With HISS + one-dimensional multiphonon theory with HSE06 coupling, we obtain for the Au_Ti defect in antiferrodistortive SrTiO3 (net spin 0 μB at charge +1 and 1 μB at charge 0) (remark: one charge is never the lowest (negative U); the carrier changes its orbital on the way; depends on the cell's size; may include a distortion of the host itself; from an extrapolated curve; other routes probably dominate; such values missed their lab check badly, and real capture can be far faster) an electron capture cross section by direct multiphonon emission at 300 K for the defect in charge state +1 of 1.6e-16 cm².
Calculations on the Ge_Al-Zn_Al associate in α-Al2O3 (R-3c) (charge +1, spin 1/2, about C1 symmetry, nucleus: Al with 6 O at 1.85 to 1.95 Å, 1.86 Å from the atom with the most spin) with DD-PBE0 on HSE06 geometries (remark: the isotropic part lacks core polarization) yield an isotropic component of the aluminum-27 hyperfine interaction of -11.6 MHz and a ²⁷Al dipolar hyperfine coupling b (A_∥ = a_iso + 2b) of -0.41 MHz.
With DD-r2SCAN, we obtain for the N_O-V_O associate in beta-Ga2O3 (on the O site with 4 Ga neighbours at a mean 2.01 Å and the O site with 4 Ga neighbours at a mean 2.01 Å, net spin 1 μB at charge +2 and 0 μB at charge +1, in a metastable form at charge +2) (remark: the host also self-traps holes; from an extrapolated curve; such barriers missed their lab check, and real ones can be far lower) a hole capture barrier E_b (classical, CCD, initial charge state q = +1) of 0.03 eV.
With PBEsol, we obtain for the band of the antisymmetric C-H stretch of CH3 bonded to C (2 modes per cell) at the reacting site after the step EtSH → SEt* + H* (EtSH dissociates at a bond to H) on bare W(110) (1.1 nm² cell) (remark: such values missed their lab check in r2SCAN+rVV10; the product may have lower forms) a mean harmonic wavenumber weighted by IR intensity of 3028 cm-1.
With r2SCAN on PBEsol geometries, we obtain for substitutional Zr (Ag site) at the 1/2⟨110⟩ dislocation of edge character in Ag (Fm-3m) (Burgers vector 1/2⟨110⟩, line along ⟨112⟩, glide plane (111), one defect per 9.9 Å of line) (remark: this method missed its lab check) a segregation energy to the dislocation, sign chosen so that positive means attraction of 0.10 eV.
With PBEsol on HSE06 geometries, we obtain for the Cl_O-Ga_Zr associate in monoclinic ZrO2 (charge +1, spin 1/2, on the O site with 3 Zr at a mean 2.09 Å, about C1 symmetry, nucleus: Cl with 1 Ga at 2.34 Å and 2 Zr at 2.50 to 2.62 Å, part of the defect, 2.87 Å from the atom with the most spin) (remark: this charge is never the stable one) a C_Q(³⁵Cl) of -17.1 MHz and a Voronoi spin population of the atom of 0.022 electrons.
With PBEsol at r2SCAN's lattice, we obtain for the Cd_Ga-O_P associate in zinc-blende GaP (F-43m) (charge -2, Cs symmetry, local vibrational mode: the only one) a vibrational wavenumber in the harmonic approximation using a cell with 64 sites and a single k point of 535 cm-1.
Calculations on the reaction of adsorbed HI with adsorbed F to give adsorbed HF and adsorbed I on Rh(111) pre-covered with 11.9 F atoms per nm² (1.01 nm² cell) with harmonic transition-state theory on optB88-vdW//rev-vdW-DF2 (remark: the same calculation in rev-vdW-DF2 missed its lab check on clean surfaces' barriers; an adsorbed state may be short-lived; the path may rise further; only an estimate, as no saddle converged) yield a lg(k_rev/s⁻¹) at 300 °C, site-normalised, unit coverages of -10.1.